DFT results

* ordered Hf0.6Ti0.4N (space group R-3m, No. 166), (0001)-plane biaxial strain: -1.5%: PET-OMAD-S (machine-learned potential) average volume per atom 10.4 Å^3/atom
* LaP2Pd2 (space group I4/mmm, No. 139): DFT-PBE average volume per atom 17.8 Å^3/atom
* Al2MnPb2Re (space group P-4m2, No. 115): DFT-PBE net magnetization 0.46 μB per atom
* TiCoGe (space group P-62m), +0.75% biaxial strain in the (0001) plane: DFT-PBEsol net magnetization 0.00 μB per atom